crystal & case & theory & remark & barrier to diffuse 10 Å from its lowest-energy site [eV] \\
\hline
an extra Cu atom in amorphous Ga2O3 & charge +2, mean over cells & DD-PBE0 on r²SCAN geometries & not checked against measurements; a learned potential made the glass; a lower path may be missing & 3.35 \\
single interstitial Al atom in a-AlN & 0 charge state, average over supercells & DFT-r2SCAN & not checked against measurements; a learned potential made the glass; charge or spin leaves the guest in some cells; a lower path may be missing & 3.52 \\
interstitial Li atom in organosilicate glass (SiCOH) with one methyl per three Si atoms & +1 charge state, average over supercells & r²SCAN+rVV10 on r²SCAN geometries & not checked against measurements; the glass is a bond-switching model & 0.74 \\
single interstitial Na atom in a-Nb$_2$O$_5$ & +1 charge state, average over supercells & DFT-r2SCAN & not checked against measurements; a learned potential made the glass & 1.39 \\
single interstitial Mg atom in a-MgAl$_2$O$_4$ & +2 charge state, average over supercells & r²SCAN+rVV10 on r²SCAN geometries & not checked against measurements; a learned potential made the glass & 1.92 \\
one extra Al atom in porous carbon-doped silicon oxide (SiCOH) with two methyl groups for each three Si & 0 charge state, average over supercells & r²SCAN+rVV10 on r²SCAN geometries & not checked against measurements; the glass is a bond-switching model; a lower path may be missing & 2.45 \\
single interstitial Be atom in a-Si$_3$N$_4$ & 0 charge state, average over supercells & DD-PBE0 on r²SCAN geometries & not checked against measurements; a learned potential made the glass; the guest binds to a flaw of the glass in some cells; a lower path may be missing & 3.20 \\
excess Rh atom dissolved in fluorosilicate glass (SiOF) at 7% F & 0 charge state, average over supercells & DD-PBE0 on r²SCAN geometries & not checked against measurements; the glass is a bond-switching model & 0.66 \\